At the HSE06-D3(BJ)//r2SCAN+rVV10 with a ωB97M-V cluster correction level, the etch step (*Si)GeBr3 + H(g) → *Si• + GeHBr3(g) (H• breaking the last Ge-Si back bond, from the Ge side) on Si(111), with one H on each top Si atom (1.15 nm² cell) (remark: r2SCAN+rVV10 missed its lab check on barriers; its electronic state is in doubt; semilocal DFT tends to lower or remove radicals' barriers) shows a barrier for the reverse step, starting from the adsorbed products of 1.27 eV.
According to HISS, a near-interfacial V_Si center in a Si4O5N2-on-Si(001) stack (0.6 Å into the Si from interface 2, at a site bonded to 2 O + 2 Si) (remark: one site in one model; one charge is only metastable; includes a wider rearrangement of the stack; the carrier is trapped on other atoms nearby; its rebonding leaves an atom further out short of a bond; the same calculation in HSE06 missed its lab check) has a (+2/+1) charge transition level above the Si VBM of -0.01 eV.
According to binary-encounter-Bethe (BEB) theory on Hartree-Fock orbitals with an ωB97M-V threshold, gaseous Ge(Me-amd)2 (name: bis(N,N'-dimethylacetamidinato)germanium) (remark: this method missed its lab check) has a total electron-impact ionization cross section at the peak of 32.1 Å².
According to ωB97M-V//ωB97X-D3(BJ), the gas-phase formation of Ti(CH3O)3F and HF from Ti(CH3O)2F2 and CH3OH by protonolysis (remark: this method missed its lab check on activation energies; the saddle lies below the separated products) has an activation enthalpy at 298 K relative to the separated reactants on the singlet surface of 16.4 kJ/mol.
According to TASK on r2SCAN geometries, α-Ga2O3 (R-3c) with W on 1.56% of the Ga sites (6.5×10²⁰ cm⁻³) (periodic array of neutral dopants, at the undoped r2SCAN lattice, no spin-orbit coupling) (remark: not checked against measurements) has a magnetic moment per dopant atom of 3 Bohr magnetons, a W local moment of 2.39 Bohr magnetons and a spin moment on the atoms adjacent to W of 0.01 Bohr magnetons.
According to rev-vdW-DF2, the band of the N-C stretch of CH2 bonded to C and N (mixed with the N-C stretch of CH3 bonded to N; one mode per cell) at the reacting site before the step O-H* + (O)2Hf(NEtMe)2* → (O)3Hf(NEtMe)* + HNEtMe (earlier: Hf(NEtMe)4 binds at O-H and loses NEtMe as HNEtMe, then the grafted group loses NEtMe as HNEtMe to another O-H) on amorphous SiO2 with 4.1 OH/nm² (1.5 nm² per periodic cell) (remark: not checked against measurements; one small patch, and a learned potential made the glass) has an infrared intensity per cell for polarization perpendicular to the surface of 1.0 km/mol.
At the optB88-vdW//rev-vdW-DF2 level, Al(CH3)Cl2* → Al(CH3)Cl* + Cl* on Rh(100) (remark: the same calculation in rev-vdW-DF2 missed its lab check) shows a reaction barrier measured from the adsorbed reactant of 0.11 eV and an energy of the activated complex relative to the reactant in the gas phase of -2.22 eV.
According to DD-PBE0 on HSE06 geometries, a Ge–C defect pair (Ge_Zr–C_O) in m-ZrO2 (charge -1, spin 1/2, on the O site with 4 Zr at a mean 2.21 Å, about C1 symmetry, nucleus: C with 1 Ge at 1.91 Å and 3 Zr at 2.32 to 2.50 Å, part of the defect and with the most spin) (remark: this charge is never the stable one) has an isotropic ¹³C hyperfine coupling constant of 44.7 MHz, an axial component b of the carbon-13 hyperfine tensor (A∥ = a + 2b) of 61.2 MHz and a Voronoi spin population of the atom of 0.726 electrons.
At the PBEsol on HSE06 geometries level, a vacancy–N defect pair (v_P–N_P) in zincblende GaP (q = 0, S = 1/2, approximately C1 symmetry) (remark: this charge is never the stable one) shows a total net spin on gallium atoms of 0.61 electrons, a total net spin on nitrogen atoms of 0.07 electrons and a total net spin on phosphorus atoms of 0.32 electrons.
At the r²SCAN level, an O atom (neighbours In at 2.08 Å (which has 6 O), In at 2.09 Å (6 O), In at 2.14 Å (6 O)) in a-InGaZnO (In:Ga:Zn = 2:3:1) (sample 7, generated by quenching, no defect introduced) (remark: not checked against measurements; a learned potential made the glass) shows an O 1s BE shift (initial state only) vs. mean O BE of the defect-free film of -0.41 eV.
At the rev-vdW-DF2 level, the reaction HI* → H* + I* on Mo(110) precovered with 2.3 (Cp) per nm² (slab cell with a surface area of 1.75 nm²) (remark: this method missed its lab check on clean surfaces' barriers; the clean surface was searched harder than the layer; the saddle is mainly another motion than the bond's breaking; the clean surface's cell may differ in width; the clean surface's value is doubtful) shows a change in apparent activation energy relative to the clean surface, both measured from the gas phase of 0.04 eV.
According to RPBE, the Σ13 (320)[001] symmetric tilt grain boundary in fcc Cu (strained perpendicular to the boundary plane at 0 K, in-plane lattice constants frozen, 50-site cell, smallest lateral dimension 3.6 Å, interboundary distance 13 Å) (remark: not checked against measurements) has a (σ_max − σ_max,bulk)/σ_max,bulk, bulk pulled the same way in its primitive cell of -21.4 %.